First-principles data

Formula	Symmetry	System	Functional	Result
SnGeS2Se2	-	sheet, uniaxially strained by -1% along a shortest lattice vector	MS2	VBM depth below vacuum 5.98 eV
Sr2InNbS6	Pmm2, #25	-	PBEsol	calculated bandgap energy 0.29 eV
SrHfSe3	P4mm, #99	-	PBEsol	formation energy from the elements -1.44 eV/atom
stannite Ag2CdSnSe4	-	-	PBEsol	volume per atom 27.2 A^3/atom
SnS2	-	sheet	PBE	VBM depth below vacuum 6.82 eV
Y2Se3	R-3m, #166	in the unit cell of La2Se3	PBE+D3(BJ)	nearest-neighbor distance averaged over all atoms 2.872 Å; ⟨d⟩ from the Y site to its 6 NNs 2.963 Å
Ga8P3As5	P2, #3	-	MACE-MPA-0+D3(BJ) (machine-learned potential)	formation energy from the elements -0.35 eV/atom
AgCu2Sn	R-3m	at 4.5 GPa	r2SCAN	unit cell dimension a 4.420 Å; c 21.60 Å; ρ 9.645 g/cm³; nearest-neighbor distance averaged over all atoms 2.638 Å
WMo	Ama2, #40	+3.6% biaxial strain parallel to (010)	MS2	D(E) averaged from about 0.2 eV below to about 0.2 eV above EF 0.499 states/eV per atom
hcp Cd	-	-	PBEsol	D(E) averaged from about 0.2 eV below to about 0.2 eV above EF 0.222 states/eV per atom; mean magnitude of the group velocity on the Fermi surface 14.18 10⁵ m/s
AgCuPdSn	F-43m, #216	-	rSCAN	D(E) averaged from about 0.2 eV below to about 0.2 eV above EF 0.303 states/eV per atom; mean magnitude of the group velocity on the Fermi surface 11.09 10⁵ m/s
Pd5NiGe3	Amm2, #38	-	WC	calculated bandgap energy 0.00 eV
Ga2AlAs3	P3m1, #156	-	LDA	softest optical mode frequency at q = 0 (negative if unstable) 58.53 cm^-1
Bi2Br2ClI3	-	sheet	PBEsol+D3	formation energy from the elements -0.91 eV/atom
K2AgBiI6	Fm-3m, #225	at 2 GPa	MACE-MPA-0 (machine-learned potential)	volume per atom 41.2 A^3/atom
YNbNiZn	Pm, #6	-	PBE	D(E) averaged from about 0.2 eV below to about 0.2 eV above EF 1.029 states/eV per atom; mean magnitude of the group velocity on the Fermi surface 1.892 10⁵ m/s